- SnFeMn (No. 194): DFT-LDA computed band gap 0.00 eV
- Ta₃Hf₂N₅ (No. 166): DFT (PBEsol) density of states within about 0.2 eV of the Fermi level 0.399 states/eV per atom
- Hf3SnO8 (Amm2): SCAN (remark: doubtful) hole mass (harmonic mean over directions) 1.530 m_e
- InGa3As4 (Amm2), +1.5% biaxial strain in the (001) plane: r2SCAN meta-GGA (remark: without LO-TO splitting) top optical phonon 250 cm⁻¹